First-principles data

formula, case, functional, remark, result
amorphous InGaZnO4 of low density (5.24 g/cm³), "O atom (bonded to 2 Ga and 1 Zn; 2.99 Å from the defect) at an O vacancy (charge 0; the missing O was bonded to 2 In and 2 Zn; nearest metals In at 1.7 Å, Zn at 1.9 Å, In at 2.1 Å, Zn at 2.1 Å and Ga at 3.4 Å)", LAK on r2SCAN geometries, such values missed their lab check; a learned potential made the glass, ¹⁷O quadrupole coupling C_Q (eQV_zz/h) 3.74 MHz
N–O bond cleavage (NO* → N* + O*) on Si-terminated C49-TiSi2(021) in the a < c < b axis setting, -, rev-vdW-DF2, not checked against measurements; the surface itself rearranges, energy of reaction with all species adsorbed separately -3.32 eV